With PBEsol, we obtain for Ti4H3F5 (space group P-43m) (remark: doubtful: the cell and its end members may not have kept one structure) an alloy formation enthalpy from the Fm-3m parent compounds TiH2 and TiF2 of 271.0 meV atom⁻¹.